Simulation summary

bixbyite yttrium sesquioxide, substitutional Ge on the Y site, charge state 0, total spin 1/2, Y site with CN = 6 (avg. Y–O 2.28 Å), point group ≈ C3; HSE06 (remark: this charge is never the stable one); total net spin on germanium atoms 0.47 electrons; total net spin on oxygen atoms 0.49 electrons; total net spin on yttrium atoms 0.04 electrons
zinc-blende SiGe [F-43m, No. 216], substitutional Sn on the Ge site complexed with a Si vacancy defect, ordered alloy, q = -1, S = 1/2, near-Cs symmetry; r2SCAN on HSE06 geometries (remark: sensitive to the k-mesh); total net spin on germanium atoms 0.57 electrons; total net spin on silicon atoms 0.44 electrons; total net spin on tin atoms -0.01 electrons
diamond-cubic germanium, Pt at a substitutional site, at the experimental lattice constants, -1 charge state, spin-1/2, near-Cs symmetry; HSE06 (remark: sensitive to the k-mesh); total net spin on germanium atoms 0.75 electrons; total net spin on platinum atoms 0.25 electrons
alpha-quartz silicon(IV) oxide, substitutional Ge on the Si site complexed with substitutional Hf on the Si site, spin-1/2 center with charge -1 and roughly C1 symmetry; PBEsol on HSE06 geometries (remark: a lower, rearranged state exists); total net spin on germanium atoms 0.49 electrons; total net spin on hafnium atoms 0.00 electrons; total net spin on oxygen atoms 0.47 electrons; total net spin on silicon atoms 0.03 electrons
monoclinic ZrO2 [P21/c], Ge on Zr's site next to Sc on Zr's site, charge 0, spin 1/2, about C1 symmetry; PBEsol on HSE06 geometries (remark: a lower, rearranged state exists); total net spin on germanium atoms 0.00 electrons; total net spin on oxygen atoms 1.01 electrons; total net spin on scandium atoms 0.01 electrons; total net spin on zirconium atoms -0.01 electrons